In5AsSb4 in I-4m2, no. 119, (100) facet, film 4.7 angstroms in thickness; PBE; average distance from each atom to its closest neighbor 2.776 angstrom; distance between the top and bottom atomic planes of the slab 3.229 angstrom; closest atom–atom distance 2.622 angstrom
PdBaF4 in I4/mcm, no. 140, V_Ba× defect, 24-atom simulation cell; PW91; theoretical widest DOS gap near the Fermi level E_F 1.366 eV; theoretical HOMO-LUMO gap 0.000 eV
Li2Ca in I41/amd, no. 141, Ba_Ca defect, on 1 of 8 sublattice sites; PBEsol; lattice parameter a 6.185 angstrom; unit-cell parameter c 8.764 angstrom; average of the 16 shortest interatomic distances from the doping site 3.743 angstrom; per-atom volume change ΔV/V_0 2.639 %
CdI2-type HfS2, atomically thin sheet, 3 ML; LDA; conduction band minimum below the vacuum level 5.52 eV
Hf2CN in R-3m, no. 166, (11-20) facet, film 4.8 angstroms in thickness; PBEsol; surface energy 3.65 J/m2
MoTe4Br in P-1; LDA; cell volume per atom 28.8 Å3/atom
C40 CrSi2 in P6222, neutral Cr vacancy, 27-atom cell; PBE; mean radial displacement of the defect's first coordination shell (positive outward) -0.033 angstrom; largest displacement of a host atom 0.081 angstrom
Ge7Si in R3m, no. 160, H_i× defect, 32-atom simulation cell, Si-rich chemical potentials; revTPSS (remark: doubtful: it includes the strain energy of another functional's geometry); formation energy 1.21 eV
ZrHfN in Pmn21, no. 31, V_Hf× defect, 24-atom simulation cell; r²SCAN+SOC; average DOS within approximately ±0.4 eV of the Fermi level 0.515 states/eV per atom
rock-salt ScN in Fm-3m, no. 225, (110) facet, film 11.1 angstroms in thickness; PBE (remark: doubtful: it includes the strain energy of another functional's geometry); surface energy 2.74 J/m2
Mo3Ta2HfC6 in Pm, no. 6; PBEsol; average bond length from Mo to its 6 closest atoms 2.200 angstrom
Cd2SSe in R-3m, no. 166, V_Se× defect, 28-atom simulation cell; PBEsol; average DOS within approximately ±0.4 eV of the Fermi level 0.126 states/eV per atom
CdMg4O5 in Immm, no. 71, (010) facet, film 6.6 angstroms in thickness; PBE; surface energy 0.70 J/m2
Sn2SiGe3 in P3m1, no. 156; PBE; average DOS within approximately ±0.2 eV of the Fermi level 0.064 states/eV per atom; Voigt–Reuss–Hill shear modulus 33.65 GPa; polycrystalline Young's modulus (Hill) 83.25 GPa; C11 99.80 GPa; C12 31.17 GPa; C13 25.61 GPa
ScNbSi in Fmmm, Al substituting for Si, 25% Al; PBEsol; average DOS within approximately ±0.4 eV of the Fermi level 0.719 states/eV per atom
In2NAs in P3m1, no. 156, (11-20) facet, film 5.9 angstroms in thickness; PBE; conduction band minimum below the vacuum level 4.61 eV
CuPt-ordered AlGaAs2 in R3m, no. 160, (11-20) facet, film 10.0 angstroms in thickness; HSE06@PBE; theoretical bandgap 1.35 eV
NiRu3 in Cmc21, no. 36; MACE-MPA-0 (machine-learned potential); formation enthalpy 0.08 eV/atom
SnGeSb2Te5 in Cm, no. 8, (010) facet, film 6.2 angstroms in thickness; r2SCAN; conduction band minimum below the vacuum level 3.68 eV
ZrN in P63/mmc, no. 194, V_Zr× defect, 36-atom simulation cell, N-rich chemical potentials; PBE (remark: doubtful: it includes the strain energy of another functional's geometry); formation energy 0.68 eV
Ga2InP3 in P63mc, no. 186; r2SCAN; lattice parameter a 3.946 angstrom; unit-cell parameter c 19.61 angstrom; density 4.359 g/cm³; average distance from each atom to its closest neighbor 2.392 angstrom; closest atom–atom distance 2.357 angstrom
SnMg3, thin film exposing the (0001) face, ~10 Å thick; LDA (remark: doubtful); average DOS within approximately ±0.2 eV of the Fermi level 0.360 states/eV per atom
VTi2HfO8 in Pm, no. 6, v_O× defect (site 6 of 8), 24-atom simulation cell; PBEsol; cell spin magnetic moment 2 μ_B; maximum atom-resolved spin moment 0.682 μ_B
MoWO4, Ru_Mo defect in a sheet, on 1 of 6 sublattice sites; PBEsol; ionization energy 6.15 eV